Simulation summary

Q: What does PBEsol give for Ca₂VIr₃ (P6₃/mmc)?
A: The formation energy per atom is -0.44 eV per atom.

Task: estimate the HSE03 result for NbPd₂(010) surface (Immm) (9.8 Å thin film).
Answer: workfunction 4.29 eV

Task: estimate the MS1 result for NiCu₃O₆ (Cmmm).
Answer: N(E) within ~0.4 eV of EF 0.253 states/eV per atom, electron spin polarization in an energy window around EF -14.48 % and largest atomic spin magnetic moment 0.974 μB

Task: estimate the HISS result for vacancy-ordered double perovskite K2TiCl6 (Fm-3m).
Answer: calculated energy band gap 4.14 eV